With r2SCAN+rVV10, we obtain for Na-Al co-doped wurtzite ZnO with 16.7% Na and 16.7% Al on the cation sites (fully relaxed Zn32Na8Al8O48 supercell, one special quasi-random structure) a V per cation of 23.73 Å3, a ratio of lattice constants c/a of 1.589 and a mean internal coordinate u of 0.3829.
With r2SCAN+rVV10, we obtain for HfO2 (polar orthorhombic Pca2₁) doped with Sm on 6.25% of the cation sublattice and charge-balanced by vacancies on 1.56% of O sites (zero stress, single Hf30Sm2O63 SQS, homogeneous polarization switching via the tetragonal phase) (remark: the tetragonal structure is distorted; 4f levels left out) a transition-state cell volume normalized per cation site of 33.69 Å3 and a calculated bandgap (at the transition state) of 4.3 eV.
With r2SCAN+rVV10, we obtain for antipolar orthorhombic (Pbca) ZrO2 with Ca on 3.12% of the cation sites and compensating vacancies on 1.56% of the O sites (clamped to the polar phase's (001) plane at +2% biaxial strain, in its own lowest orientation, one quasi-random Zr31CaO63 cell) a V per cation of 34.48 Å3 and a half the trace of the in-plane stress tensor (tensile positive) of 6.3 GPa.
With r2SCAN+rVV10, we obtain for rock salt-type GaN:Zn,Nb (8.33% Zn, 4.17% Nb, relative to all cations) (fully relaxed Ga42Zn4Nb2N48 supercell, one special quasi-random structure) a V per cation of 19.00 Å3.